First-principles data

Task: estimate the RPBE//r2SCAN+rVV10 result for the reaction Br(g) → Br(surface) on Br/TiN(100) with 2.8 Br atoms nm⁻² adsorbed on the originally clean surface (surface unit cell of 0.71 nm²) (remark: not checked against measurements).
Answer: integral reaction energy at this coverage, averaged from zero coverage -2.90 eV

Task: estimate the HSE06//r2SCAN+rVV10 result for the reaction O(surface) + 2 HBr(g) → 2 Br(surface) + H2O(g) on rearranged, initially bare monoclinic HfO2(001) surface in which 5.7 O atoms per nm² have each been replaced by 2 Br (surface unit cell of 1.05 nm²) (remark: not checked against measurements; a rebuilt layer, which a real surface needn't reach).
Answer: integral reaction energy at this coverage, averaged from zero coverage -0.96 eV and mean differential reaction energy over the coverage step from 2.8 per nm² to this coverage -0.37 eV

Task: estimate the RPBE//r2SCAN+rVV10 result for the reaction 1/2 N2(g) → N(surface) on clean Al(110) surface after uptake of 8.9 N atoms/nm² (surface unit cell of 0.90 nm²) (remark: r2SCAN+rVV10 missed its lab check; a rebuilt layer, which a real surface needn't reach).
Answer: integral reaction energy at this coverage, averaged from zero coverage -1.37 eV and mean differential reaction energy over the coverage step from 6.7 per nm² to this coverage -1.96 eV

Task: estimate the rev-vdW-DF2//r2SCAN+rVV10 result for the reaction Br(g) → Br(surface) on initially bare Ru(0001), after adsorbing 5.3 Br per nm² (0.76 nm² cell) (remark: r2SCAN+rVV10 missed its lab check).
Answer: integral reaction energy at this coverage, averaged from zero coverage -3.76 eV

Q: What does RPBE//r2SCAN+rVV10 give for the reaction 2 N(surface) + 3/2 O2(g) → 3 O(surface) + N2(g) on initially clean β-Si3N4(10-10) surface with 2 N replaced by 3 O at each of 2.3 sites per nm² (surface unit cell of 1.32 nm²) (remark: not checked against measurements; a rebuilt layer, which a real surface needn't reach)?
A: The integral reaction energy at this coverage, averaged from zero coverage is -12.03 eV.

Q: What does RPBE//r2SCAN+rVV10 give for the reaction HF(g) → HF(surface, split or whole) on fluorinated α-Al2O3 (0001) surface with 15.3 bridging F/nm², after uptake of 0.7 HF/nm² (surface unit cell of 1.37 nm²) (remark: not checked against measurements)?
A: The integral reaction energy at this coverage, averaged from zero coverage is 0.04 eV.

Task: estimate the HSE06//r2SCAN+rVV10 result for the reaction F(g) → F(surface) on initially bare diamond(100), with symmetric dimers (2×1), after adsorbing 15.8 F per nm² (1.01 nm² cell) (remark: r2SCAN+rVV10 missed its lab check on metals; r2SCAN+rVV10's magnetism here may be an artefact).
Answer: integral reaction energy at this coverage, averaged from zero coverage -4.49 eV

Q: What does r2SCAN+rVV10 give for the reaction Cl(g) → Cl(surface) on clean Pd(110) surface after uptake of 4.7 Cl atoms/nm² (surface unit cell of 0.86 nm²) (remark: this method missed its lab check; its electronic state is in doubt; r2SCAN+rVV10's magnetism here may be an artefact)?
A: The integral reaction energy at this coverage, averaged from zero coverage is -3.45 eV.

Q: What does r2SCAN+rVV10 give for the reaction HCl(g) → HCl(surface, split or whole) on wurtzite ZnO(10-10) (initially clean) at a coverage of 8.9 HCl/nm² (surface unit cell of 1.34 nm²) (remark: not checked against measurements; a rebuilt layer, which a real surface needn't reach)?
A: The integral reaction energy at this coverage, averaged from zero coverage is -1.75 eV and the mean differential reaction energy over the coverage step from 6.0 per nm² to this coverage is -1.17 eV.

Q: What does HSE06//r2SCAN+rVV10 give for the reaction OH(surface) + 1/2 Cl2(g) → Cl(surface) + 1/2 O2(g) + 1/2 H2(g) on OH-terminated a-InGaZnO4 (rearranged) after substitution of Cl for 5.2 OH per nm² (surface unit cell of 1.16 nm²) (remark: not checked against measurements; a rebuilt layer, which a real surface needn't reach; one patch of a glass that a learned potential made)?
A: The integral reaction energy at this coverage, averaged from zero coverage is 1.12 eV.

Q: What does rev-vdW-DF2//r2SCAN+rVV10 give for the reaction 1/2 Br2(g) → Br(surface) on clean Mo(110) surface after uptake of 3.6 Br atoms/nm² (surface unit cell of 0.84 nm²) (remark: r2SCAN+rVV10 missed its lab check)?
A: The integral reaction energy at this coverage, averaged from zero coverage is -2.84 eV and the mean differential reaction energy over the coverage step from 1.2 per nm² to this coverage is -2.85 eV.

Q: What does rev-vdW-DF2//r2SCAN+rVV10 give for the reaction O(surface) + Cl2(g) → 2 Cl(surface) + 1/2 O2(g) on initially bare bixbyite In2O3(111), after replacing 0.6 O per nm² by 2 Cl each (1.78 nm² cell) (remark: not checked against measurements)?
A: The integral reaction energy at this coverage, averaged from zero coverage is -2.13 eV.

Task: estimate the rev-vdW-DF2//r2SCAN+rVV10 result for the reaction HF(g) → F(surface) + 1/2 H2(g) on germanium (100) surface, initially bare with p(2×2) buckled dimers, with 9.4 × 10¹⁴ F atoms/cm² adsorbed (surface unit cell of 1.28 nm²) (remark: r2SCAN+rVV10 missed its lab check on metals; a rebuilt layer, which a real surface needn't reach).
Answer: integral reaction energy at this coverage, averaged from zero coverage -0.66 eV

Task: estimate the RPBE//r2SCAN+rVV10 result for the reaction HF(g) → HF(surface, split or whole) on α-quartz SiO2(0001) with 9.7 geminal silanols per nm², after adsorbing 2.8 HF per nm² (1.44 nm² cell) (remark: not checked against measurements).
Answer: integral reaction energy at this coverage, averaged from zero coverage -0.55 eV and mean differential reaction energy over the coverage step from 1.4 per nm² to this coverage -0.58 eV

Q: What does rev-vdW-DF2//r2SCAN+rVV10 give for the reaction 1/2 O2(g) → O(surface) on clean Cu(111) surface after uptake of 9.1 O atoms/nm² (surface unit cell of 0.66 nm²) (remark: r2SCAN+rVV10 missed its lab check; a rebuilt layer, which a real surface needn't reach)?
A: The integral reaction energy at this coverage, averaged from zero coverage is -1.58 eV and the mean differential reaction energy over the coverage step from 6.1 per nm² to this coverage is -1.62 eV.

Task: estimate the RPBE//r2SCAN+rVV10 result for the reaction H(g) → H(surface) on clean Ni(100) surface after uptake of 12.5 H atoms/nm² (surface unit cell of 0.96 nm²) (remark: r2SCAN+rVV10 missed its lab check; its electronic state is in doubt).
Answer: integral reaction energy at this coverage, averaged from zero coverage -2.66 eV